DFT results

RPBE//r2SCAN+rVV10 gives Cl-terminated Ge(100)-(2×1) (one Cl on each dimer atom) after adsorption of 1.6 O per nm² (1.28 nm² cell) (remark: a rebuilt layer, which a real surface needn't reach; r2SCAN+rVV10 missed its lab check on level shifts) a vacuum level offset between the modified and unmodified surfaces (modified minus unmodified), referenced to the bulk-like region of the slab of 0.10 eV.
HSE06//r2SCAN+rVV10 gives GaN(10-10) with one OH on each top Ga and one H on each top N, after 1.0 OH per nm² are replaced by Cl (0.99 nm² cell) a vacuum level offset between the modified and unmodified surfaces (modified minus unmodified), referenced to the bulk-like region of the slab of 0.26 eV.
rev-vdW-DF2//r2SCAN+rVV10 predicts that 4H-SiC(11-20) dosed from the pristine state to 0.9 adsorbed HF per nm² (1.07 nm² cell) (remark: r2SCAN+rVV10 missed its lab check on level shifts) has a vacuum level offset between the modified and unmodified surfaces (modified minus unmodified), referenced to the bulk-like region of the slab of 0.04 eV.
HSE06//r2SCAN+rVV10 predicts that a rearranged form of bare monoclinic ZrO2(001), after adsorbing 2.8 HCl per nm² (1.07 nm² cell) (remark: a rebuilt layer, which a real surface needn't reach) has a vacuum level offset between the modified and unmodified surfaces (modified minus unmodified), referenced to the bulk-like region of the slab of 0.02 eV.
HSE06//r2SCAN+rVV10 predicts that the initially bare surface of amorphous InGaZnO4 with sulfur replacing 7.7 oxygen atoms per square nanometer (1.16 nm² cell) (remark: a rebuilt layer, which a real surface needn't reach; one patch of a glass that a learned potential made; the slab may be too thin) has a vacuum level offset between the modified and unmodified surfaces (modified minus unmodified), referenced to the bulk-like region of the slab of 0.57 eV.
HSE06//r2SCAN+rVV10 predicts that adatom–rest-atom Si(111)(2×2) dosed from the pristine state to 2.0 adsorbed HBr per nm² (1.53 nm² cell) (remark: a rebuilt layer, which a real surface needn't reach; r2SCAN+rVV10 missed its lab check on level shifts) has a vacuum level offset between the modified and unmodified surfaces (modified minus unmodified), referenced to the bulk-like region of the slab of 0.31 eV.